DFT results

AgScS2 (R-3m) by r2SCAN shifted to the HSE06 gap -> calculated blueshift of the absorption onset from the bandgap 0.83 eV, direct absorption edge (α = 10 μm⁻¹) 3.44 eV, α_dir(589 nm) 0.00 per μm, ideal solar cell efficiency for a 0.5 μm thick absorber with direct absorption only 1.8 %
Ba1 Ce1 Cu1 S3 (Cmcm) by r2SCAN+rVV10 -> energy above the ground-state hull 0.0 meV atom⁻¹, cohesive energy 5.29 eV atom⁻¹, theoretical density 4.97 g/cc
Cu2 Sc1 Y1 (P4/mmm) by r2SCAN -> bulk modulus K 84 GPa
V4MnIr5 (P4/mmm) by r2SCAN -> avg. Bader vol. (V) 9.0 Å^3, avg. Bader vol. (Mn) 10.1 Å^3, avg. Bader vol. (Ir) 18.2 Å^3
Al10 Fe2 Hf1 (Cmcm) by r2SCAN -> small-sphere absorption in water over the 400–700 nm range 9.2 μm²/μm³, small-sphere absorption in water over the 700–1350 nm range 3.3 μm²/μm³
Sm2Pt6P3 (I41/amd) by r2SCAN -> intraband plasma frequency 3.43 eV, Fermi-surface rms average of v_F 4.11 ×10⁵ m/s, λ × ρ_0 18.6 ×10⁻¹⁶ Ω m², lowest plasma frequency ω_p 1.18 eV, ω_p,max 4.12 eV, ρ × λ (best axis) 13.0 ×10⁻¹⁶ Ω m²
Ag2 Ca1 In1 Zn1 (Imm2) by r2SCAN -> mean atomic volume 21.8 A^3/atom
Br2 Cd1 Cu2 I2 (P2) by r2SCAN+rVV10 -> electric field gradient (EFG) V_zz at bromine nuclei -18.5 ×10²¹ V/m², η_Q(Br) 0.52, absolute value of eQV_zz/h at the bromine nucleus 138 MHz, highest Br NQR frequency 72.0 MHz